Crystal, Case, Theory, Remark, Bader charge of Rh (ground state) [e], "Bader charge of Rh (with the core hole, counting its charge) [e]"
pristine rhodium (111) substrate, "surface Rh atom (bonded to 9 Rh, and to O of the adsorbate; 0.1 Å above the adsorbate-free surface's top heavy atom; one of 2 alike) beside the adsorbed product of the step MoO2Cl2 → MoO2Cl* + Cl*, coverage = 1.01/nm2", r2SCAN on r2SCAN+rVV10 geometries, the product may have lower forms, 0.11, -0.02